DFT results

crystal	space group	case	method	remark	result
Au_6/θ-TaN(0001)-Ta (clean surface, Ta-terminated)	-	lowest-energy isomer identified, without surface reaction	r2SCAN+rVV10	this method missed its lab check; a larger cell may hold a lower, longer shape; the program warned about an electronic state; the slab's magnetism may be an artefact	energy per atom to break the cluster up completely into isolated adatoms on the surface -0.05 eV; E_detach (one atom to an isolated adatom) -0.03 eV; excess energy per atom relative to the bulk metal -0.86 eV; E_bind per atom, free-atom reference (positive = stable) 4.68 eV; E_4 + E_2 − E_N (adsorbed clusters, N the total number of atoms) 0.01 eV; E_3 + E_3 − E_N (adsorbed clusters, N the total number of atoms) -0.04 eV
the reaction Ni(iPr-dad)2* → Ni(CH3CH(CH3)NCHCHNC(CH3)CH3)(iPr-dad)* + H* on Al/Ni-terminated NiAl(110) precovered with 12.2 Al per nm²	-	1.64 nm² cell, iPr-dad: 1,4-diisopropyl-1,4-diazabutadiene	r2SCAN+rVV10//rev-vdW-DF2	the same calculation in rev-vdW-DF2 missed its lab check on clean surfaces' barriers; it binds differently on the clean surface	ΔE_TS relative to the clean surface (gas-phase reference for both) 0.06 eV
amorphous oxide with a metal composition of In:Ga:Zn = 5:1:6	-	O atom (bonded to 3 In and 1 Zn; 3.36 Å from the defect) at an O vacancy (charge +2; the missing O was bonded to 1 In and 3 Zn; nearest metals Zn at 2.0 Å, In at 2.3 Å, Zn at 2.4 Å, Zn at 2.5 Å and In at 3.6 Å)	HSE06 on r2SCAN geometries	such values missed their lab check; a learned potential made the glass; the sign means little, as η is near 1	¹⁷O C_Q 2.53 MHz
A-La2O3	-	substitutional Zn impurity at the La site (Zn_La), M_tot = 2 μ_B at q = +1, M_tot = 1 μ_B at q = 0	r²SCAN	the same atoms are lower as another defect; such energies were too low in their lab check	vertical luminescence energy for conduction-band electron capture, initial defect charge +1 3.17 eV
amorphous SiO2 slab with an areal density of 4.1 OH per nm²	-	etch step (*O)3Si(OH) + H2O(g) → (*O)2Si(OH)2 + *OH (H2O breaking the Si-O back bond), Si site with initial Si–O bond lengths of 1.60, 1.63, 1.64 and 1.64 Å, cell area 1.45 nm²	transition-state theory on r2SCAN+rVV10	this method missed its lab check on barriers; a higher saddle may lie on the way; one patch of a glass that a learned potential made; one site of one small amorphous model; the surface is metastable, as it has a lower form	base-10 logarithm of the forward rate per unoccupied site in s⁻¹, from the gas at 1 Torr, 25 °C -14.0; base-10 logarithm of the forward rate per unoccupied site in s⁻¹, from the gas at 1 Torr, 250 °C -7.3; base-10 logarithm of the forward rate per unoccupied site in s⁻¹, from the gas at 1 Torr, 600 °C -3.7; log10 k_ads→TS (s⁻¹) at 25 °C, adsorbed state as reactant -13.2; log10 k_ads→TS (s⁻¹) at 250 °C, adsorbed state as reactant -2.2; log10 k_ads→TS (s⁻¹) at 600 °C, adsorbed state as reactant 3.6
Sc(C2H5)Cl2* → ScCl2* + C2H5* on Al/Sc-terminated Al3Sc(111)	-	-	r2SCAN+rVV10//rev-vdW-DF2	the same calculation in rev-vdW-DF2 missed its lab check; a stray imaginary mode, so a lower structure may lie near	activation barrier relative to the adsorbed reactant 0.58 eV
clean RuAl(110)	-	surface Ru atom (bonded to 6 Al and 4 Ru, and to F of the adsorbate; level with the adsorbate-free surface's top heavy atom) beside intact adsorbed MoF6, areal coverage of 1.00 per square nanometer	RPBE ΔSCF on r2SCAN+rVV10 geometries	its lab check passed, but had no case like this; partly dissociated, with a bond stretched by over 18%; at best metastable, as a reacted form is lower	E_B(Ru 3d5/2) − E_B(substrate Ru 3d5/2) -0.05 eV
amorphous In-Ga-Zn oxide (In:Ga:Zn = 4:1:1)	-	In atom (neighbours O at 2.07, 2.12, 2.13, 2.13 and 2.32 Å; nearest metal Zn at 3.10 Å; 4.06 Å from the defect) at an O vacancy (charge +1; the missing O was bonded to 2 In and 1 Ga; nearest metals In at 1.9 Å, In at 2.0 Å, Ga at 2.8 Å, In at 3.2 Å and In at 4.0 Å)	HSE06 on r2SCAN geometries	a learned potential made the glass; it may ionize in a larger cell; this form is never the stable one in HSE06	s-like net spin within the atom's PAW radius 0.004 electrons; on-site p spin magnetisation within the PAW radius 0.002 electrons; d-orbital spin population in the atom's PAW sphere 0.001 electrons
amorphous InGaZnO4 of low density (4.75 g/cm³)	-	Zn atom (bonded to 4 O; 2.47 Å from the defect) at interstitial H (charge +1; as a hydroxyl; nearest metals Zn at 2.5 Å, Ga at 2.6 Å, Zn at 2.6 Å, In at 2.6 Å and In at 2.8 Å)	LAK on r2SCAN geometries	such values missed their lab check; a learned potential made the glass	QCC C_Q for Zn-67 27.0 MHz
Rh	Fm-3m	substitutional Sb dopant (Sb_Rh)	RPBE	the same calculation in PBEsol missed its lab check	relaxation volume 5.8 Å^3; strain derivative of the formation energy under tensile biaxial strain in the (111) plane -129 meV/%; slope of defect formation energy vs. axial tensile strain, uniaxial stress in the [100] direction -35 meV/%
P21/c monoclinic Hf0.5Zr0.5O2 with 12.5% La and 6.25% Ce cation-site substitution and 3.12% compensating O-site vacancies	-	unstressed, disorder represented by a single Hf13Zr13La4Ce2O62 quasirandom cell	r2SCAN+rVV10	-	effective coordination number of lanthanum 6.7; mean bond distance of La to its bonded neighbours 2.398 Å; effective coordination number of hafnium 6.4; mean bond distance of Hf to its bonded neighbours 2.123 Å; effective coordination number of zirconium 6.5; mean bond distance of Zr to its bonded neighbours 2.144 Å
polar orthorhombic (Pca21) ZrO2 with Al on 6.25% of the cation sites and compensating vacancies on 1.56% of the O sites	-	(001)-oriented film at +1% epitaxial strain, biaxial, one Zr30Al2O63 special quasirandom structure, uniform switching in which polar layers become spacers and vice versa	HSE06 on r2SCAN+rVV10 geometries	-	calculated band gap E_g (at the transition state) 5.11 eV
C2H2_ad → 2 CH_ad on Ir(211)	-	-	rev-vdW-DF2	not checked against measurements	ΔE of reaction with adsorbates at infinite separation -0.18 eV
an adlayer of NH2 on Si/Ti-terminated C54-TiSi2(131) (axes a < b < c)	-	1.11 nm² cell	optB88-vdW//rev-vdW-DF2	not checked against measurements; the surface itself rearranges; at best metastable in rev-vdW-DF2	E_f per adsorbate at 14.5 nm⁻² (average, referenced to NH3(g) and H2(g)) -0.29 eV
Mo/Ag(2 ML)/Mo(110) with the overlayer pseudomorphic, single adatom	-	-	r2SCAN+rVV10	the added element's arrangement is assumed	energy change on exchange with a surface atom -0.502 eV
AlN (10-10) face with all top aluminum sites singly occupied by NH2 and all top nitrogen sites singly occupied by hydrogen	-	surface N atom (bonded to 3 Al, and to Al of the adsorbate; 1.7 Å below the adsorbate-free surface's top heavy atom) beside the adsorbed product of the step N-AlMeCl* + NH3 → N-AlCl(NH2)* + CH4 (earlier: AlMe2Cl monomer binds at N-H and loses Me as CH4), areal coverage of 1.08 per square nanometer	r2SCAN ΔSCF on r2SCAN+rVV10 geometries	its lab check passed, but had no case like this; the product may have lower forms	N 1s binding energy (referenced to the vacuum level of the adsorbate-free surface, calibrated to one measured line) 401.10 eV; E_B(N 1s) − E_B(substrate N 1s) 0.23 eV; initial-state N 1s chemical shift referenced to the substrate signal 0.11 eV; N 1s final-state shift vs. the substrate line 0.12 eV
La-doped monoclinic HfO2 (P21/c) with La on 6.25% of cation sites and charge-compensating vacancies on 1.56% of O sites	-	in-plane cell vectors of the polar phase's (001) plane scaled by +2% biaxial strain, own orientation of lowest energy, one special quasi-random Hf30La2O63 cell	r2SCAN+rVV10	-	Z*(La), mean 4.30 e; Z*(Hf), mean 5.12 e; Z*(O), mean -2.57 e
adsorbate-free amorphous HfO2	-	reaction [C4H9S]* + MoCl5 → Cl* + [C4H9S]MoCl4 at a full inhibitor layer of butanethiol (bound by BuSH → C4H9S* + H*; 0.8 per nm²), A = 1.19 nm² per cell	r2SCAN+rVV10	one patch of a glass that a learned potential made	d(Mo–S) of the reacting pair at the TS 2.35 Å; d(Cl–Hf) of the reacting pair at the TS 3.44 Å; d(Mo–Cl) of the reacting pair at the TS 2.39 Å; d(S–Hf) of the reacting pair at the TS 3.43 Å
first intermediate in the aqueous cleavage of the Si-Si bond of SiF-Si across the dimer of a nine-atom cage cut from Si(100) and capped with H (a cluster model of silicon) by HF	-	3 further explicit waters, etchant at 1 mol/L, associative path; at this point: adduct	ωB97M-V/SMD//B3LYP-D4	-	Wiberg bond index of the Si–Si bond to the leaving group 0.91; q_IAO(central Si) 0.79 e; leaving-silicon IAO charge -0.01 e
interstitial Al in amorphous GeO2	-	total charge +3, E_F halfway between the band edges, sample mean over cells with the metal at each cell's lowest-energy site	r²SCAN	not checked against measurements; a learned potential made the glass	dissolution energy relative to bulk Al -2.23 eV; insertion energy relative to an isolated Al atom -5.82 eV
hydrogenated amorphous silicon carbide (SiC:H) with 42% H (modelled as Si40C44H60)	-	reaction Si-CH3 + HF → Si-F + CH4 of one molecule with one Si-CH3 bond, at one 1.88 Å bond picked as typical, with the attacked Si bonded to 4 C, and the leaving C to 3 H and 1 Si at angles of 106°, 108° and 120° to the bond	r2SCAN on r2SCAN+rVV10 geometries	barely checked against measurements; the glass is a bond-switching model; probably about 0.2 eV too low, to judge by coupled cluster on molecules	E_TS (vs. free gas + empty glass) 1.84 eV; energy barrier relative to the most stable pre-reaction complex at the bond 2.05 eV
cyclopentadiene dehydrogenation (CpH* → (Cp)* + H*) on Ru(10-11)	-	-	RPBE//rev-vdW-DF2	not checked against measurements	ΔE of reaction with adsorbates at infinite separation -0.60 eV
fluorite-type CoSi2	-	substitutional Sn impurity at the Si site (Sn_Si)	r²SCAN	not checked against measurements	elastic dipole P, with P_ij = P δ_ij (positive for expansion of the host) 12.6 eV
dimerized Ge(100)-(2×1) slab with one Ge–OH and one Ge–H bond per dimer (all Ge–OH on the same side of the row)	-	band of the antisymmetric N-C stretch of CH3 bonded to N (mixed with the skeletal bend at Hf bonded to three N and O; 3 modes per cell) at the reacting site after the step O-H* + Hf(NMe2)4 → O-Hf(NMe2)3* + HNMe2, in-plane cell area of 1.3 nm²	r2SCAN+rVV10	the product may have lower forms	intensity-weighted band centre (harmonic) 1174 cm^-1
Ga2O3 (amorphous)	-	Ga atom (bonded to 4 O at 1.84 to 1.90 Å) (the higher in coupling of 2 such), quenched structure 4, no defects	r²SCAN	such values missed their lab check; a learned potential made the glass; the sign means little, as η is near 1	⁷¹Ga QCC (C_Q) 15.1 MHz; asymmetry parameter η of the electric field gradient tensor 0.96
Si-I	-	defect pair of a substitutional As dopant and the Cl interstitial (As_Si–Cl_i), charge 0, atom: Si with 1 Cl at 2.06 Å and 3 Si at 2.32 to 2.33 Å, 2.1 Å from the defect	HSE06 ΔSCF on r2SCAN geometries	such values missed their lab check; one k-point can split like atoms by about 0.3 eV; the frozen core may make Si's shifts 10 to 20% too large	Si 2p binding energy shift with respect to the pristine bulk 0.41 eV
a-Si3N4 slab terminated by NH2 (4.3 nm⁻²) and NH (4.3 nm⁻²)	-	reaction [C7H5O2]* + Ru(EtCp)2 → EtCp* + [C7H5O2]Ru(EtCp) (Ru(EtCp)2 = bis(ethylcyclopentadienyl)ruthenium) at a full inhibitor layer of benzoic acid (bound by PhCOOH + NH2* → C7H5O2* + NH3; 4.3 per nm²), less one molecule per cell,, A = 1.16 nm² per cell	HSE06-D3(BJ)//r2SCAN+rVV10	not checked against measurements; from a constrained structure, not a true saddle; its edge-sharing tetrahedra may be unusually reactive; one patch of a glass that a learned potential made; the slab has a lower form	energy of the transition state with respect to the separated reactants 6.46 eV; ΔE‡ (from the adsorbed state) 7.30 eV
substitutional Ag at the Co site 3.0 Å below the Co/Si-terminated CoSi(100) surface	-	-	r2SCAN+rVV10 on rescaled rev-vdW-DF2 geometries	the same calculation in rev-vdW-DF2 missed its lab check on pure metals; the slab may have a lower magnetic state	segregation energy relative to the equivalent site 4.3 Å below the surface (negative if this site is favored) -0.32 eV
gaseous SiFCl2	-	name: dichlorofluorosilyl radical	r2SCAN-D4//ωB97X-D3(BJ)	not checked against measurements	vertical ionization potential 9.57 eV; vertical electron affinity (VEA) 1.57 eV; E(neutral) − E(anion) at the anion's equilibrium geometry 3.40 eV
1,2,4-triazole adsorbed on bare RuO2(110)	-	coverage 0.85 per nm², intact	vdW-DF2	-	shortest bond length between an N atom of the adsorbate and an Ru atom of the surface 2.19 Å
4H-SiC	P63mc	Ga on Si's site, 4H polytype, charge 0, spin 1/2, on the hexagonal site of Si, about C1 symmetry, nucleus: Si with 4 C at 1.85 to 1.89 Å, 1.85 Å from the atom with the most spin	HSE	the isotropic part lacks core polarization	smallest-magnitude principal value of the ²⁹Si hyperfine tensor 15.6 MHz; median-magnitude eigenvalue of A(²⁹Si) 16.1 MHz; ²⁹Si principal hyperfine coupling constant of largest magnitude 16.7 MHz
isolated Cu adatom on Cu(111) with 0.25 ML of Ga substituted into the surface layer	-	-	transition-state theory on RPBE with r2SCAN+rVV10's prefactor	not checked against measurements; the added element's arrangement is assumed	single-path hopping rate in the most favorable direction at 25 °C 5.8e+09 s⁻¹; single-path hopping rate in the most favorable direction at 100 °C 1.8e+10 s⁻¹; single-path hopping rate in the most favorable direction at 250 °C 6.8e+10 s⁻¹